## Ir [Fm-3m], free-standing 3.11 nm thick (111) film, 14 atomic layers, with 7.8 N atoms/nm² adsorbed in an ordered layer on the top face
PBEsol on rescaled r²SCAN geometries results
remark: not checked against measurements
adsorption energy per N atom (against ½ N2, negative if bound, without zero-point energy): 0.02 eV